ordered In0.5Ga2.5Sn2 (space group P4/mmm); r2SCAN; number of 4p electrons per gallium atom in filled states: 1.7; centroid of the occupied Ga 4p PDOS (E_F = 0): -4.05 eV; number of 5s electrons per tin atom in filled states: 1.5; centroid of the occupied Sn 5s PDOS (E_F = 0): -6.48 eV; number of 5p electrons per tin atom in filled states: 2.2; centroid of the occupied Sn 5p PDOS (E_F = 0): -3.54 eV
In2Pd4Ba3 (space group C2/m); r2SCAN; number of 5p electrons per barium atom in filled states: 5.9; centroid of the occupied Ba 5p PDOS (E_F = 0): -13.77 eV; number of 4d electrons per palladium atom in filled states: 9.6; centroid of the occupied Pd 4d PDOS (E_F = 0): -2.72 eV; number of 5s electrons per indium atom in filled states: 1.5; centroid of the occupied In 5s PDOS (E_F = 0): -5.35 eV
Ce3Ba2Se8 (space group C2/m); r2SCAN+rVV10; number of 5p electrons per barium atom in filled states: 6.0; centre of gravity of the occupied Ba 5p states with respect to the top of the valence band: -12.14 eV; number of 5d electrons per cerium atom in filled states: 2.1; number of 4f electrons per cerium atom in filled states: 1.0; centre of gravity of the occupied Ce 4f states with respect to the top of the valence band: -0.55 eV; number of 4p electrons per selenium atom in filled states: 4.7
Ga3Co8Ti4Ge (space group R-3m); r2SCAN; number of 4p electrons per gallium atom in filled states: 2.8; centroid of the occupied Ga 4p PDOS (E_F = 0): -3.62 eV; number of 4s electrons per germanium atom in filled states: 1.4; centroid of the occupied Ge 4s PDOS (E_F = 0): -10.20 eV; number of 4p electrons per germanium atom in filled states: 3.3; centroid of the occupied Ge 4p PDOS (E_F = 0): -4.50 eV
Cu2K2Cl5 (space group Ima2); r2SCAN+U+rVV10; number of 3p electrons per potassium atom in filled states: 6.0; centroid of the occupied K 3p PDOS (E_F = 0): -12.73 eV; number of 3d electrons per copper atom in filled states: 9.6; centroid of the occupied Cu 3d PDOS (E_F = 0): -2.83 eV; number of 3p electrons per chlorine atom in filled states: 5.6; centroid of the occupied Cl 3p PDOS (E_F = 0): -3.04 eV
C2H5N4Cl (space group P21); r2SCAN+rVV10; number of 3p electrons per chlorine atom in filled states: 5.7; centre of gravity of the occupied Cl 3p states with respect to the top of the valence band: -0.36 eV
ZrNi3As2 (space group C2/m); r2SCAN; number of 4d electrons per zirconium atom in filled states: 3.2; centroid of the occupied Zr 4d PDOS (E_F = 0): -2.93 eV; number of 3d electrons per nickel atom in filled states: 8.9; centroid of the occupied Ni 3d PDOS (E_F = 0): -2.29 eV; number of 4s electrons per arsenic atom in filled states: 1.6; centroid of the occupied As 4s PDOS (E_F = 0): -12.84 eV
Sr2Ag3ZnGa4 (space group P-4m2); r2SCAN; number of 4d electrons per silver atom in filled states: 9.7; centroid of the occupied Ag 4d PDOS (E_F = 0): -5.31 eV; number of 3d electrons per zinc atom in filled states: 10; centroid of the occupied Zn 3d PDOS (E_F = 0): -7.38 eV; number of 4s electrons per gallium atom in filled states: 1.5; centroid of the occupied Ga 4s PDOS (E_F = 0): -6.15 eV
GaCuY (space group P63/mmc); r2SCAN; number of 4d electrons per yttrium atom in filled states: 2.1; centroid of the occupied Y 4d PDOS (E_F = 0): -2.30 eV; number of 3d electrons per copper atom in filled states: 9.7; centroid of the occupied Cu 3d PDOS (E_F = 0): -3.19 eV; number of 4s electrons per gallium atom in filled states: 1.2; centroid of the occupied Ga 4s PDOS (E_F = 0): -6.48 eV
K2RaBr6 (space group P-1); r2SCAN+rVV10; number of 3p electrons per potassium atom in filled states: 6.0; centre of gravity of the occupied K 3p states with respect to the top of the valence band: -12.04 eV; number of 4p electrons per bromine atom in filled states: 5.5; centre of gravity of the occupied Br 4p states with respect to the top of the valence band: -1.30 eV
Ir7Rh2La3 (space group R-3m); r2SCAN; number of 5d electrons per lanthanum atom in filled states: 2.2; centroid of the occupied La 5d PDOS (E_F = 0): -2.95 eV; number of 4f electrons per lanthanum atom in filled states: 0.2; centroid of the occupied La 4f PDOS (E_F = 0): -1.90 eV; number of 4d electrons per rhodium atom in filled states: 8.2; centroid of the occupied Rh 4d PDOS (E_F = 0): -2.62 eV
SrCuSn (space group P-6m2); r2SCAN; number of 3d electrons per copper atom in filled states: 9.8; centroid of the occupied Cu 3d PDOS (E_F = 0): -2.81 eV; number of 5s electrons per tin atom in filled states: 1.7; centroid of the occupied Sn 5s PDOS (E_F = 0): -7.24 eV; number of 5p electrons per tin atom in filled states: 3.7; centroid of the occupied Sn 5p PDOS (E_F = 0): -1.85 eV
IrNi4Ti (space group C2/m); r2SCAN; number of 3d electrons per titanium atom in filled states: 2.9; centroid of the occupied Ti 3d PDOS (E_F = 0): -2.79 eV; number of 3d electrons per nickel atom in filled states: 8.8; centroid of the occupied Ni 3d PDOS (E_F = 0): -2.08 eV; number of 5d electrons per iridium atom in filled states: 8.0; centroid of the occupied Ir 5d PDOS (E_F = 0): -3.83 eV
Na3US4 (space group Cmmm); r2SCAN; number of 6d electrons per uranium atom in filled states: 2.6; number of 5f electrons per uranium atom in filled states: 2.8; centre of gravity of the occupied U 5f states with respect to the top of the valence band: -0.79 eV; number of 3p electrons per sulfur atom in filled states: 4.7; centre of gravity of the occupied S 3p states with respect to the top of the valence band: -1.72 eV
Ga3PtCa3 (space group C2/m); r2SCAN; number of 5d electrons per platinum atom in filled states: 9.1; centroid of the occupied Pt 5d PDOS (E_F = 0): -3.42 eV; number of 4s electrons per gallium atom in filled states: 1.4; centroid of the occupied Ga 4s PDOS (E_F = 0): -6.11 eV; number of 4p electrons per gallium atom in filled states: 2.7; centroid of the occupied Ga 4p PDOS (E_F = 0): -1.97 eV
Rh2CdGa (space group P4/mmm); r2SCAN; number of 4d electrons per rhodium atom in filled states: 8.6; centroid of the occupied Rh 4d PDOS (E_F = 0): -2.17 eV; number of 4d electrons per cadmium atom in filled states: 9.9; centroid of the occupied Cd 4d PDOS (E_F = 0): -8.78 eV; number of 4s electrons per gallium atom in filled states: 1.1; centroid of the occupied Ga 4s PDOS (E_F = 0): -7.34 eV